Simulation summary

- Pb₂HfTiO₆ [P4mm, No. 99]: DFT-PBEsol hole conductivity effective mass (directional harmonic mean) 0.511 m_e, relative energy E_rel (reference: P4/mmm structure) -37.85 meV/atom
- CsMgF3 [Pm-3m], +3% uniaxial strain along [111]: WC hole conductivity effective mass (directional harmonic mean) 1.260 m_e
- ScBiSb₂Se₆, two-dimensional crystal: DFT-PBEsol hole conductivity effective mass (directional harmonic mean) 0.873 m_e
- Sc₂TeO₆ [R3̄, No. 148]: DFT-PBEsol (remark: doubtful) hole conductivity effective mass (directional harmonic mean) 3.528 m_e